{"formula": "Ga₂O₃ (amorphous)", "case": "Ga atom (bonded to 4 O; 3.03 Å from the defect) at an O vacancy holding two H (charge +2; as one H on metal and a hydroxyl; the missing O was bonded to 3 Ga; nearest metals Ga at 1.8 Å, Ga at 1.9 Å, Ga at 2.4 Å, Ga at 3.1 Å and Ga at 3.5 Å)", "xc": "HSE06 on r²SCAN geometries", "remark": "such values missed their lab check; a learned potential made the glass; the sign means little, as η is near 1", "⁷¹Ga NMR quadrupolar coupling parameter C_Q [MHz]": 18.0}
{"formula": "amorphous In-Ga oxide (In:Ga = 2:1)", "case": "Ga atom (bonded to 4 O at 1.84 to 1.95 Å), defect-free, quenched sample 2", "xc": "r²SCAN with semicore states", "remark": "such values missed their lab check; a learned potential made the glass", "⁷¹Ga NMR quadrupolar coupling parameter C_Q [MHz]": 29.1}
{"formula": "amorphous InGaZnO₄ quenched at 3 K/ps", "case": "Ga atom (bonded to 4 O; 3.46 Å from the defect) at interstitial H (charge +1; as a hydroxyl; nearest metals In at 2.5 Å, In at 2.7 Å, In at 2.7 Å, Zn at 2.7 Å and Ga at 2.7 Å)", "xc": "HSE06 on r²SCAN geometries", "remark": "such values missed their lab check; a learned potential made the glass", "⁷¹Ga NMR quadrupolar coupling parameter C_Q [MHz]": 9.7}
{"formula": "amorphous indium gallium oxide with an atomic In:Ga ratio of 1:2", "case": "Ga atom (bonded to 5 O; 2.41 Å from the defect) at interstitial H (charge -1; as a hydroxyl; nearest metals Ga at 2.4 Å, In at 2.5 Å, In at 2.8 Å, Ga at 2.9 Å and Ga at 3.0 Å)", "xc": "HSE06 on r²SCAN geometries", "remark": "such values missed their lab check; a learned potential made the glass; it may ionize in a larger cell; metals trap two of the electrons, and in HSE06 such forms are almost never as stable as charge +1", "⁷¹Ga NMR quadrupolar coupling parameter C_Q [MHz]": -22.0}